Calculated properties

According to PET-OMAD-S (machine-learned potential), ordered SrSe$_{0.5}$Te$_{0.5}$ in #123 has a V/N of 33.1 Å3/atom.
At the DFT (LDA) level, Rb$_{3}$Ag$_{3}$Sb$_{2}$ in #166 shows a hole effective mass (harmonic mean over directions) of 0.619 mₑ.